We ran PET-MAD-S 1.6 (machine-learned potential) on the (112̄0) face of trigonal PbSe₃Sn₂ (space group P3̄m1) (8.5 Å thick film) and found that its surface energy is 0.21 J/m2.
We ran GGA-PBEsol on the (100) face of orthorhombic CsCuO (space group Cmcm) (5.9 Å thick film) and found that its surface energy is 0.18 J/m2.
When the (110) face of tetragonal HfZn₂Zr (space group P4mm) (8.7 Å thick film) is calculated with GGA-PBE, the surface energy is 1.45 J/m2.
When the (10-10) surface of MnNbC2 (space group P63/mmc) (12.2 Å film) is calculated with GGA-PBEsol (remark: doubtful), the surface energy is 2.34 J/m2.
When the (100) face of tetragonal OSeZr (space group P4/nmm) (3.6 Å thick film) is calculated with PET-OMat-S (machine-learned potential), the surface energy is 0.30 J/m2.
We ran PET-OMat-S (machine-learned potential) on the (11-20) surface of Ga3AlP2As2 (space group R3m) (3.9 Å film) and found that its surface energy is 0.53 J/m2.
We ran GGA-PBEsol on the (110) face of tetragonal CdPtY (space group I4mm) (7.8 Å thick film) and found that its surface energy is 1.01 J/m2.
We ran GGA-PBE on the (112̄0) face of trigonal CHfMoN (space group P3m1) (8.9 Å thick film) (remark: doubtful: it includes the strain energy of another functional's geometry) and found that its surface energy is 2.59 J/m2.
We ran PET-OMat-S (machine-learned potential) on the (110) face of orthorhombic Al₂N₃Y (space group Cmc2₁) (10.0 Å thick film) and found that its surface energy is 1.56 J/m2.
When the (101̄0) face of MgZn2-type Au₂K (5.0 Å thick film) is calculated with GGA-PBE, the surface energy is 0.35 J/m2.
When the (100) surface of PrSbTe (space group P4/nmm) (4.3 Å film) is calculated with GGA-PBEsol, the surface energy is 0.65 J/m2.
When the (112̄0) face of L11 CuNi (3.8 Å thick film) is calculated with PET-OMat-S (machine-learned potential), the surface energy is 2.14 J/m2.